Simulation summary

r²SCAN on r²SCAN+rVV10 geometries gives an N atom (bonded to 2 C and Si, and to Si of the surface) of intact adsorbed SiMe2(NMe2)2 on bare Si0.5Ge0.5(100) slab with surface dimers buckled in a p(2 × 2) pattern (adsorption density 0.82 nm⁻²) (remark: one random arrangement of the alloy; at best metastable, as a reacted form is lower) a net Bader charge of the nitrogen atom in the ground state of -1.59 e, an atoms-in-molecules (AIM) charge on N with the core vacancy present and its charge counted of -1.38 e and a ΔN_Bader of the adsorbate (core-hole state minus ground state, overestimates charge transfer) of 0.21. r2SCAN gives the Be-vacancy pair (Be_B–V_N) in hexagonal boron nitride (using measured cell parameters, net charge 0) (remark: the vacancy's electrons may be shared out unevenly) an atoms-in-molecules (AIM) charge of one nitrogen atom 3.4 Å from the defect's center of -2.22 e, an atoms-in-molecules (AIM) charge of one boron atom 3.6 Å from the defect's center of 2.23 e and an atoms-in-molecules (AIM) charge of one nitrogen atom 3.7 Å from the defect's center of -2.22 e. r²SCAN on r²SCAN+rVV10 geometries predicts that an N atom (in C4H12N2Sb; bonded to 2 C and Sb, and to Hf of the surface; one of 2 alike) of the adsorbed product of the step O-H* + Sb(NMe2)3 → O-Sb(NMe2)2* + HNMe2 on hydroxylated monoclinic HfO2(-111) surface (2.3 terminal OH/nm², 2.3 bridging OH/nm²) (adsorption density 0.76 nm⁻²) (remark: the product may have lower forms; less sure, as electrons probably drifted into a level that the hole pulls down) has an atoms-in-molecules (AIM) charge on N with the core vacancy present and its charge counted of -1.19 e and a ΔN_Bader of the adsorbate (core-hole state minus ground state, overestimates charge transfer) of 0.22. r²SCAN on r²SCAN+rVV10 geometries predicts that a surface N atom (bonded to 3 Ga, and to Pt of the adsorbate; level with the adsorbate-free surface's top heavy atom) beside intact adsorbed Pt(MeCp)Me3 on bare GaN(10-10) (coverage 1.01 per nm²) (remark: partly dissociated, with a bond stretched by over 18%; at best metastable, as a reacted form is lower) has a net Bader charge of the nitrogen atom in the ground state of -1.52 e and an atoms-in-molecules (AIM) charge on N with the core vacancy present and its charge counted of -1.30 e. r²SCAN on r²SCAN+rVV10 geometries predicts that an N atom (bonded to 2 C and Ta; N-C 1.45 to 1.46 Å, N-Ta 2.05 Å) of intact adsorbed Ta(NMe2)5 on clean NiSi(010) surface (indexed in Pnma with b as the shortest axis) (adsorption density 0.44 nm⁻²) (remark: the thin slab distorts; the surface is metastable, as it has a lower form; at best metastable, as a reacted form is lower) has a net Bader charge of the nitrogen atom in the ground state of -1.23 e. r2SCAN gives the N-Ti pair (N_O–Ti_Hf) in ordered Hf0.5Zr0.5O2 in Pc (polar orthorhombic phase, Hf and Zr in alternate (001) planes, charge -1, on the O site with 2 Hf at 2.12 to 2.24 Å and 2 Zr at 2.15 to 2.26 Å, atom: N with 1 Ti at 1.90 Å, 2 Zr at 2.15 to 2.26 Å and 1 Hf at 2.23 Å, part of the defect) a net Bader charge on N in the ground state of -1.54 e. r²SCAN on r²SCAN+rVV10 geometries predicts that an N atom (in a molecule with no bond to the surface; bonded to 2 C and Si; accepting an H bond from O) of intact adsorbed SiMe3(NEt2) on non-crystalline Al2O3 carrying 7.2 OH per nm² of surface (adsorption density 0.90 nm⁻²) (remark: one small patch, and a learned potential made the glass; the surface is metastable, as it has a lower form) has a net Bader charge of the nitrogen atom in the ground state of -1.50 e, an atoms-in-molecules (AIM) charge on N with the core vacancy present and its charge counted of -1.32 e and a ΔN_Bader of the adsorbate (core-hole state minus ground state, overestimates charge transfer) of 0.11. r2SCAN gives N trapped at a vacancy of Ti in RuTi in Pm-3m (N next to 1 Ru and 4 Ti, one Ru atom moved from its own site to a site of Ti) a net Bader charge of nitrogen of -1.51 e and a N Bader volume of 10.7 Å3. r²SCAN on r²SCAN+rVV10 geometries predicts that an N atom (bonded to 2 C and Si) of intact adsorbed SiMe2(NMe2)2 on hydroxylated anatase TiO2(001) surface (4.7 terminal OH/nm²) (adsorption density 0.78 nm⁻²) (remark: the real surface's full reconstruction is left out; at best metastable, as a reacted form is lower) has a net Bader charge of the nitrogen atom in the ground state of -1.57 e, an atoms-in-molecules (AIM) charge on N with the core vacancy present and its charge counted of -1.34 e and a ΔN_Bader of the adsorbate (core-hole state minus ground state, overestimates charge transfer) of 0.12. r²SCAN on r²SCAN+rVV10 geometries gives an N atom (bonded to 2 C and Zr) of intact adsorbed Zr(NEtMe)4 on bare, distorted (100) surface of cubic TaN (adsorption density 0.65 nm⁻²) (remark: the thin slab distorts; the surface is metastable, as it has a lower form; the hole is probably overscreened in this small cell; a charge-transfer final state, so the main line may lie higher) an atoms-in-molecules (AIM) charge on N with the core vacancy present and its charge counted of -1.20 e and a ΔN_Bader of the adsorbate (core-hole state minus ground state, overestimates charge transfer) of 0.70. r²SCAN on r²SCAN+rVV10 geometries predicts that an N atom (bonded to 2 C and Zr; one of 2 alike) of intact adsorbed Zr(NMe2)4 on clean monoclinic ZrO2(-111) slab (adsorption density 0.75 nm⁻²) (remark: at best metastable, as a reacted form is lower) has a net Bader charge of the nitrogen atom in the ground state of -1.29 e, an atoms-in-molecules (AIM) charge on N with the core vacancy present and its charge counted of -1.21 e, a ΔN_Bader of the adsorbate (core-hole state minus ground state, overestimates charge transfer) of 0.18 and an initial-state N 1s CLS range over like atoms (max − min) of 0.23 eV. r2SCAN gives the Ge-Hf pair (Ge_Si–Hf_Si) in beta-trisilicon tetranitride (charge state -2) an atoms-in-molecules (AIM) charge of one nitrogen atom 1.2 Å from the defect's center of -1.88 e, an atoms-in-molecules (AIM) charge of one nitrogen atom 1.9 Å from the defect's center of -2.15 e, an average net Bader charge of 2 nitrogen atoms at a distance of 2.4 Å from the defect centre of -2.19 e, an atoms-in-molecules (AIM) charge of one silicon atom 2.7 Å from the defect's center of 3.11 e, an atoms-in-molecules (AIM) charge of one nitrogen atom 2.9 Å from the defect's center of -2.15 e and an atoms-in-molecules (AIM) charge of one nitrogen atom 3.0 Å from the defect's center of -2.16 e. r²SCAN on r²SCAN+rVV10 geometries predicts that an N atom (in a molecule with no bond to the surface; bonded to 2 C and Si; accepting an H bond from O) of intact adsorbed SiH3(NiPr2) on amorphous InGaZnO4 with 6.9 OH per nm² (coverage 0.86 per nm²) (remark: one small patch, and a learned potential made the glass; the surface is metastable, as it has a lower form) has a net Bader charge of the nitrogen atom in the ground state of -1.50 e, an atoms-in-molecules (AIM) charge on N with the core vacancy present and its charge counted of -1.32 e and a ΔN_Bader of the adsorbate (core-hole state minus ground state, overestimates charge transfer) of 0.12. r2SCAN predicts that a N interstitial defect in platinum dialuminide (PtAl2) in Fm-3m (stablest site, N surrounded by 4 Al atoms, host Pt shifted off lattice sites) has a net Bader charge of nitrogen of -2.42 e and a N Bader volume of 19.3 Å3. r²SCAN on r²SCAN+rVV10 geometries gives an N atom (bonded to 2 C and Hf) of intact adsorbed Hf(NEtMe)4 on bare MgO(100) (coverage 0.71 per nm²) a net Bader charge of the nitrogen atom in the ground state of -1.27 e, an atoms-in-molecules (AIM) charge on N with the core vacancy present and its charge counted of -1.20 e and a ΔN_Bader of the adsorbate (core-hole state minus ground state, overestimates charge transfer) of 0.16. r²SCAN on r²SCAN+rVV10 geometries gives an N atom (in C6H18N3Ti; bonded to 2 C and Ti, and to Ge of the surface) of the adsorbed product of the step Ti(NMe2)4 → Ti(NMe2)3* + NMe2* on adsorbate-free Ge(100) with buckled Ge-Ge dimers in a p(2×2) arrangement (adsorption density 0.78 nm⁻²) (remark: the product may have lower forms) a net Bader charge of the nitrogen atom in the ground state of -1.29 e, an atoms-in-molecules (AIM) charge on N with the core vacancy present and its charge counted of -1.23 e and a ΔN_Bader of the adsorbate (core-hole state minus ground state, overestimates charge transfer) of 0.37. r²SCAN on r²SCAN+rVV10 geometries gives a surface N atom (bonded to 3 Al, and to Mg of the adsorbate; 1.7 Å below the adsorbate-free surface's top heavy atom) beside the adsorbed product of the step N-H* + MgCp2 → N-Mg(C5H5)* + CpH on (10-10) surface of AlN with one NH2 group bound to each outermost aluminum atom and one hydrogen atom to each outermost nitrogen atom (adsorption density 1.08 nm⁻²) (remark: the product may have lower forms) a net Bader charge of the nitrogen atom in the ground state of -2.38 e and an atoms-in-molecules (AIM) charge on N with the core vacancy present and its charge counted of -1.76 e. r²SCAN on r²SCAN+rVV10 geometries predicts that an N atom (in C6H18N3Ti; bonded to 2 C and Ti) of the adsorbed product of the step Ti(NMe2)4 → Ti(NMe2)3* + NMe2* on bare Pd(111) surface (adsorption density 0.95 nm⁻²) (remark: the product may have lower forms) has a net Bader charge of the nitrogen atom in the ground state of -1.25 e, an atoms-in-molecules (AIM) charge on N with the core vacancy present and its charge counted of -1.18 e and a ΔN_Bader of the adsorbate (core-hole state minus ground state, overestimates charge transfer) of 0.73. r²SCAN on r²SCAN+rVV10 geometries predicts that an N atom (bonded to 2 C and Ti, and to Ga of the surface; one of 2 alike) of intact adsorbed Ti(NMe2)4 on clean GaAs(110) (adsorption density 0.74 nm⁻²) has a net Bader charge of the nitrogen atom in the ground state of -1.26 e, an atoms-in-molecules (AIM) charge on N with the core vacancy present and its charge counted of -1.22 e, a ΔN_Bader of the adsorbate (core-hole state minus ground state, overestimates charge transfer) of 0.29 and an initial-state N 1s CLS range over like atoms (max − min) of 0.16 eV. r²SCAN on r²SCAN+rVV10 geometries predicts that an N atom (bonded to 2 C) of intact adsorbed pyridine on bare diamond(100), with symmetric dimers (2×1) (adsorption density 0.99 nm⁻²) (remark: less sure, as electrons probably drifted into a level that the hole pulls down) has an atoms-in-molecules (AIM) charge on N with the core vacancy present and its charge counted of -1.13 e and a ΔN_Bader of the adsorbate (core-hole state minus ground state, overestimates charge transfer) of 0.47. r²SCAN on r²SCAN+rVV10 geometries predicts that an N atom (bonded to 2 C and Zr; N-C 1.45 Å, N-Zr 2.06 Å) of intact adsorbed Zr(NEtMe)4 on bare Cu(111) (coverage 0.67 per nm²) has a net Bader charge of the nitrogen atom in the ground state of -1.28 e, an atoms-in-molecules (AIM) charge on N with the core vacancy present and its charge counted of -1.21 e and a ΔN_Bader of the adsorbate (core-hole state minus ground state, overestimates charge transfer) of 0.48. r²SCAN on r²SCAN+rVV10 geometries predicts that an N atom (bonded to H, C and N, and to W of the surface) of intact adsorbed benzotriazole on bare W(110) surface (adsorption density 0.88 nm⁻²) has a net Bader charge of the nitrogen atom in the ground state of -0.92 e, an atoms-in-molecules (AIM) charge on N with the core vacancy present and its charge counted of -1.02 e and a ΔN_Bader of the adsorbate (core-hole state minus ground state, overestimates charge transfer) of 0.77. r²SCAN on r²SCAN+rVV10 geometries predicts that an N atom (bonded to 2 H and C, and to Zn of the surface; donating an H bond to F) of intact adsorbed aniline on wurtzite ZnO(10-10) face after fluorination to 11.9 F atoms per nm² (adsorption density 0.75 nm⁻²) (remark: the surface is metastable, as it has a lower form; a bond of the surface opens) has a net Bader charge of the nitrogen atom in the ground state of -1.25 e, an atoms-in-molecules (AIM) charge on N with the core vacancy present and its charge counted of -1.29 e and a ΔN_Bader of the adsorbate (core-hole state minus ground state, overestimates charge transfer) of 0.19. r2SCAN gives Mg on Ga's site next to N on P's site in zinc-blende GaP in F-43m (charge -1, atom: N with 3 Ga at 2.00 Å and 1 Mg at 2.11 Å, part of the defect) a net Bader charge on N in the ground state of -1.53 e.